{"compound": "amorphous SiO2 with 1.4 free OH per nm²", "system": "ligand transfer O* + CCl4 → O-CCl3* + Cl*, which hands Cl to a top Si atom (originally bonded to 4 O), 1.45 nm² cell", "method": "HSE06-D3(BJ)//r2SCAN+rVV10 with a CCSD(T) cluster correction", "remark": "not checked against measurements; one patch of a glass that a learned potential made; the site is in a strained three-membered ring; the surface is metastable, as it has a lower form", "adsorption energy before reaction (negative if bound) [eV]": -0.61, "reaction energy (from the separated reactants to the product) [eV]": -1.64}